DFT results

- Sc3Ru3AsP2 (space group P-62m): DFT (r2SCAN) average Bader charge of Sc 1.61 e, average Bader charge of Ru -0.55 e, average Bader charge of As -0.48 e, average Bader charge of P -1.35 e
- Tutton salt Tl2Mg(SO4)2·6H2O: r2SCAN shifted to the HSE06 gap zero-frequency electronic refractive index 1.62, electronic dielectric constant 2.63, RI at 589 nm 1.64, long-wavelength birefringence 0.011, optical birefringence at 589 nm 0.012, Abbe number (νd) 49; vs experimental value: refractive index 1.566 (at 589 nm, least principal value), size of the birefringence 0.0244 (monoclinic Tutton's salt, single crystal, at 589 nm)
- Bi2LaCs3Se6 (space group C2/m, no. 12): r2SCAN+rVV10 hole mass 8° off the a-axis 1.0 m_0, mh* (∥ b) 1.3 m_0, hole mass 8° off the ab-plane normal 5.8 m_0
- LaPt5Si3 (space group Cmcm): DFT (r2SCAN) CIE L* 74, CIE a* 0.00, colour coordinate b* 5, C* (CIELAB color) 5
- BiNaRb2 (space group P63/mmc, no. 194): r2SCAN+rVV10 average atomic basin volume of rubidium from Bader analysis 34.6 Å³, average atomic basin volume of sodium from Bader analysis 15.1 Å³, average atomic basin volume of bismuth from Bader analysis 83.9 Å³
- PtPdLa4I2 (space group P2/m, no. 10): r2SCAN+rVV10 DOS at the Fermi level 0.88 per eV per atom
- Nb2PaNa3N6 (space group C2/m, no. 12): DFT (r2SCAN) volume 13.1 Å^3/atom
- ThKSb2Se6 (space group P21/c, no. 14): r2SCAN+rVV10 nearest-neighbour Se–Se distance 2.51 angstrom, dNN(Sb–Se) 2.63 angstrom, dNN(Th–Se) 2.97 angstrom, dNN(K–Se) 3.25 angstrom
- PtZrSi2 (space group Cmcm, no. 63): DFT (r2SCAN) DOS at the Fermi level 0.16 per eV per atom
- AlMnLa3S7 (space group P63, no. 173): r2SCAN shifted to the HSE06 gap n⊥c (λ = 589 nm) 2.59, nc(589 nm) 2.58
- C13H23BN2 (space group P21): r2SCAN+rVV10 shifted to the HSE06 gap zero-frequency electronic refractive index 1.69, electronic dielectric constant 2.86, RI at 589 nm 1.71, long-wavelength birefringence 0.108, optical birefringence at 589 nm 0.120, Abbe number (νd) 44
- In2ZnCoLa6 (space group R-3, no. 148): DFT (r2SCAN) resistivity × MFP, worst axis 41.7 ×10⁻¹⁶ Ω m²
- WFe2Ir (space group I-4m2): DFT (r2SCAN) tungsten 5d occupation number per atom 5.0, barycentre of the filled part of the W 5d band referenced to the Fermi energy -3.32 eV, iron 3d occupation number per atom 6.7, barycentre of the filled part of the Fe 3d band referenced to the Fermi energy -2.75 eV, iridium 5d occupation number per atom 7.9, barycentre of the filled part of the Ir 5d band referenced to the Fermi energy -3.72 eV
- AsS2 (space group P-1, no. 2): r2SCAN+rVV10 effective mass of electrons at an angle of 25° to the crystallographic a axis 0.48 m_0, me* (14° from [10−1]) 0.76 m_0, me* at 11° from the (010) plane normal 1.4 m_0
- Ag2IrBa8 (space group C2/m, no. 12): r2SCAN+rVV10 net spin magnetic moment including spin–orbit interaction 0.93 μB per formula unit
- In5Pd6Hf (space group Cmmm, no. 65): DFT (r2SCAN) incompressibility 134 GPa
- C36H29N3O8 (space group P1, no. 1): r2SCAN+rVV10 energy above the hull (EAH) 200 meV per atom, cohesive energy 5.25 eV per atom, calculated density 1.47 g cm⁻³
- CmHAt2 (space group P63/mmc, no. 194): r2SCAN+rVV10 enthalpy of formation -1.12 eV per atom
- Mn (space group Cmcm, no. 63): DFT (r2SCAN) elastic constant C44 55.9 GPa, elastic constant C55 19.4 GPa, elastic constant C66 18.3 GPa
- GaFeTa4 (space group P4/mcc, no. 124): DFT (r2SCAN) volume 16.4 Å^3/atom
- ULi2GeSe4 (space group P2/m, no. 10): DFT (r2SCAN) modulus of the U atomic spin moment with SO coupling 1.88 μ_B
- HfZn2Al (space group P4/mmm): DFT (r2SCAN) real permittivity ε′ at 633 nm 6.3, imaginary permittivity ε″ at 633 nm 18
- ordered LiHf0.5Ti0.5PtIn (space group P-4m2, no. 115): DFT (r2SCAN) average Bader charge of Li 0.84 e, average Bader charge of Hf 1.57 e, average Bader charge of Ti 1.37 e, average Bader charge of Pt -2.28 e, average Bader charge of In -0.03 e
- NiBi2TlO6 (space group R3, no. 146): r2SCAN+U shifted to the HSE06 gap zero-frequency electronic refractive index 2.79, electronic dielectric constant 7.79, RI at 589 nm 2.84, long-wavelength birefringence 0.119, optical birefringence at 589 nm 0.569, photon energy at which the direct absorption coefficient reaches 1 μm⁻¹ 1.18 eV
- In2Pt2Y (space group P4/nmm, no. 129): DFT (r2SCAN) imaginary part of the interband dielectric function at 0.5 eV 61, imaginary part of the interband dielectric function at 0.75 eV 54, imaginary part of the interband dielectric function at 1 eV 35, imaginary part of the interband dielectric function at 1.25 eV 30, imaginary part of the interband dielectric function at 1.5 eV 26, imaginary part of the interband dielectric function at 2 eV 12
- Sc6In2BO (space group Fm-3m): DFT (r2SCAN) imaginary part of the interband dielectric function at 0.5 eV 0.00, imaginary part of the interband dielectric function at 0.75 eV 0.90, imaginary part of the interband dielectric function at 1 eV 22, imaginary part of the interband dielectric function at 1.25 eV 25, imaginary part of the interband dielectric function at 1.5 eV 23, imaginary part of the interband dielectric function at 2 eV 17
- In2CuLa (space group I4/mmm, no. 139): DFT (r2SCAN) lanthanum 5d occupation number per atom 2.6, barycentre of the filled part of the La 5d band referenced to the Fermi energy -2.27 eV, lanthanum 4f occupation number per atom 0.1, barycentre of the filled part of the La 4f band referenced to the Fermi energy -1.60 eV, copper 3d occupation number per atom 9.7, barycentre of the filled part of the Cu 3d band referenced to the Fermi energy -3.01 eV
- Ca2Li2CsBr7 (space group I4/mmm, no. 139): r2SCAN+SOC electronic band gap at the r2SCAN+SOC level 5.26 eV
- Pd5LaCaAs2 (space group P4/mmm, no. 123): DFT (r2SCAN) elastic constant C11 152 GPa, elastic constant C12 64.2 GPa, elastic constant C13 97.0 GPa, elastic constant C33 142 GPa, elastic constant C44 43.3 GPa, elastic constant C66 29.7 GPa
- Zn2IrLa2 (space group C2/m, no. 12): DFT (r2SCAN) La 5d projected DOS at the Fermi level (states/eV per La atom) 1.04, La 4f projected DOS at the Fermi level (states/eV per La atom) 0.096, Ir 5d projected DOS at the Fermi level (states/eV per Ir atom) 0.26, Zn 3d projected DOS at the Fermi level (states/eV per Zn atom) 0.010
- Sb6O13 (space group Imm2, no. 44): r2SCAN shifted to the HSE06 gap na(589 nm) 2.00, index of refraction along b at a wavelength of 589 nm 2.08, nc(589 nm) 2.00
- Cu2Pd9Mg (space group P4/mmm, no. 123): DFT (r2SCAN) abs. cross section per particle volume (small sphere in water, 400–700 nm) 17 μm²/μm³, abs. cross section per particle volume (small sphere in water, 700–1350 nm) 3.8 μm²/μm³